r2SCAN run on Mg4Cu8BiGe4Te15 (space group Cm, monoclinic), (2 0 -1) facet finished: surface energy = 0.39 J m⁻²
r2SCAN run on YScAl (space group Cmcm), (001) surface finished: surface energy = 1.25 J m⁻²
r2SCAN run on Fe6AlGe (space group R-3m), (10-17) surface finished: surface energy = 2.03 J m⁻²
r2SCAN run on FeTaP (space group Pnma, orthorhombic), (1 0 1) facet, without spin polarization finished: surface energy = 2.78 J m⁻²
r2SCAN run on SnSc3 (space group P63/mmc, hexagonal), (30-31) facet finished: surface energy = 1.19 J m⁻²
r2SCAN run on Rh5NbTi6 (space group Immm, orthorhombic), (0 0 1) facet finished: surface energy = 2.01 J m⁻²
r2SCAN+rVV10 run on AuPd (space group R-3m, rhombohedral), (01-12) facet finished: surface energy = 1.55 J m⁻²
r2SCAN run on antiperovskite ZnMn3N (space group Pm-3m, cubic), (1 1 1) facet finished: surface energy = 1.72 J m⁻²